Computed values

At the r²SCAN with a full core hole level, an O atom (of a hydroxyl; neighbours Zn at 1.97 Å (which has 4 O), Zn at 1.98 Å (4 O), Zn at 2.46 Å (5 O); H at 0.971 Å; 0.97 Å from the defect) at interstitial H (charge +1; as a hydroxyl; nearest metals Zn at 2.3 Å, Zn at 2.3 Å, Zn at 2.5 Å, Zn at 2.6 Å and Zn at 2.6 Å) in Ga-Zn-O in the amorphous phase (Ga:Zn at. ratio 1:5) (1 eV broadening, energy scale calibrated to ZnO's measured peak) (remark: not checked against measurements; a learned potential made the glass) shows an O K-edge absorption cross section at the 1st of 2 peaks of 1.39 Mb and a σ_peak (O K-edge, 2nd of 2 peaks) of 0.44 Mb.